DFT results

| Formula | Space group | System | Theory | Remark | Result |
|---|---|---|---|---|---|
| C2H2N4O12 | P21/c, #14 | under biaxial strain of +2.4% in the (010) plane, other dimensions fixed | r2SCAN | doubtful | harmonic mean of the directional hole effective masses 4.854 m₀ |
| Pt3PdCo4 | P4mm, #99 | - | PBEsol | doubtful | magnetocrystalline anisotropy energy (MAE, easy axis positive) 0.315 meV atom⁻¹; E_MCA/V (easy axis positive) 3.939 MJ/m³ |
| potassium astatide | F-43m, #216 | - | MS-B86bl | - | computed direct gap Eg,dir 3.881 eV |
| NiPtAl12 | P-1, #2 | - | PET-OMat-S (machine-learned potential) | - | lowest ω_opt(Γ) (< 0 if imaginary) 42.63 cm⁻¹ |
| In3Ga4AlAs8 | Pm | - | evGW0@r²SCAN | - | computed band gap Eg 0.82 eV |
| LiHf2Cl6 | P-31m, #162 | under an applied pressure of 2 GPa | HISS | - | computed band gap Eg 0.00 eV |
| MnFe2In3 | P4/mmm, #123 | - | PBEsol | not the ground state | polycrystalline longitudinal sound velocity 4.219 km/s; shear sound speed (polycrystalline) 2.166 km/s; Debye temperature ΘD from the average sound velocity 286.3 K |
| WCu8 | I4/mmm, #139 | - | PET-OMat-S (machine-learned potential) | - | ΔEf 0.20 eV atom⁻¹ |
| MgFePdPt | Pmma, #51 | ordered Pmma structure with 75% unlike-atom pairs | PBEsol | - | total magnetic moment per atom 0.87 μB/atom |
| In2Al3AsP4 | R3m, #160 | - | r2SCAN | - | K0 78 GPa |
| Rb2BaIrO4 | I-4m2, #119 | lattice fixed to that of K2BaIrO4 | PBEsol | - | largest on-site spin moment 1.533 μ_B |
| MnCo2Pt9 | P4/mmm, #123 | - | PET-OMat-S (machine-learned potential) | - | volume per atom 14.8 Å^3/atom |